Compound & Symmetry & Case & experimental value & Theory & Remark & Heat of formation [eV/atom] \\
\hline
ordered Ga$_{0.5}$Al$_{0.5}$Sb & Cm & - & - & PBE & - & 0.05 \\
ordered Mg$_{0.5}$Zn$_{0.5}$Cl$_{2}$ & - & nanosheet & - & PBE & - & -1.56 \\
A15 Nb$_{3}$Si & Pm$\bar{3}$n & - & - & PET-OMat-S (machine-learned potential) & - & -0.35 \\
In6Se7 & P21/m & - & - & PBEsol & - & -0.48 \\
SbTaS4 & Cm & - & - & r²SCAN+rVV10 & doubtful: it includes the strain energy of another functional's geometry & -0.63 \\
HfZr$_{2}$TiN$_{4}$ & Pmm2 & - & - & PBEsol & - & -1.94 \\
β-Ge3N4 & P63/m & started as P63 & Ge3N4 (phase not stated): formation enthalpy -67 kJ/mol (298 K) & PBEsol & - & -0.14 \\
51R-SiC & R3m & - & SiC (cubic, beta, F-43m): formation enthalpy -65.3 kJ/mol (298.15 K) & PBE+D3(BJ) & doubtful: it includes the strain energy of another functional's geometry & -0.29 \\
CdPb3STe3 & Pmm2 & - & - & PBE & - & -0.30 \\
TaMoS$_{4}$ & - & nanosheet & - & PBE & - & -0.95 \\
ordered CdSe0.25S0.25Te0.5 & Pm & - & - & LAK & doubtful: it includes the strain energy of another functional's geometry & -0.70 \\
ordered SnS$_{0.8}$Te$_{0.2}$ & I4/m & - & - & LDA & - & -0.40 \\
GeBi2SeTe3 & R3m & - & - & optB88-vdW & doubtful: it includes the strain energy of another functional's geometry & -0.23 \\
Cs$_{4}$RuPtF$_{12}$ & P$\bar{3}$m1 & - & - & SevenNet-l3i5 (machine-learned potential) & - & -2.31 \\
Sn$_{3}$MoSe$_{8}$ & Pmm2 & - & - & LAK & doubtful: it includes the strain energy of another functional's geometry & -0.08 \\
Li2IrFeO4 & R-3m & - & - & PBEsol & doubtful: it includes the strain energy of another functional's geometry & -1.29 \\
high quartz (SiO$_{2}$) & - & - & SiO2 (alpha quartz, P3121): formation enthalpy -910.94 kJ/mol & PBEsol & doubtful: it includes the strain energy of another functional's geometry & -2.75 \\
ordered Ta$_{0.25}$Nb$_{0.75}$P & R$\bar{3}$m & - & - & MACE-MPA-0 (machine-learned potential) & - & -0.57 \\
B1 MgO & - & - & formation enthalpy -601.6 kJ/mol (298 K, microcrystal) & LDA & - & -3.15 \\
SbBN2 & P-6m2 & - & - & rVV10 & - & 1.44 \\
RbFeCrF$_{6}$ & Imma & - & - & PBE+U & - & -2.95 \\
ordered In$_{0.5}$Ga$_{0.5}$S & P6$_{3}$mc & - & - & PBE+D3 & doubtful: it includes the strain energy of another functional's geometry & -0.63 \\
WZrS$_{2}$Te$_{2}$ & P$\bar{6}$m2 & - & - & rVV10 & - & -0.60 \\
InSc$_{2}$N$_{3}$ & I4/mmm & - & - & PBE & - & -1.13 \\
Ru$_{4}$HfNbSi$_{4}$ & P4/mmm & - & - & r2SCAN & - & -0.60 \\
Sc3InN4 & C2/m & C2/m order with 46% unlike pairs & - & PET-MAD-S 1.6+D3(BJ) (machine-learned potential) & - & -1.72 \\
InB$_{3}$N$_{3}$P & P3m1 & - & - & SevenNet-0 (machine-learned potential) & doubtful: it includes the strain energy of another functional's geometry & 0.25 \\
HfZrS4 & Pc & - & - & PET-OMat-S (machine-learned potential) & - & -1.45 \\
Fe2CoNi5 & P4/mmm & - & - & PET-OMat-S (machine-learned potential) & - & -0.08 \\
InGa$_{2}$As$_{3}$ & I$\bar{4}$m2 & - & - & PBEsol & - & -0.25 \\
Fe$_{5}$Co$_{4}$Pt & P4/mmm & - & - & WC & doubtful: it includes the strain energy of another functional's geometry & -0.05 \\
Li$_{3}$BiS$_{3}$ & R3c & - & - & LAK & - & -1.13 \\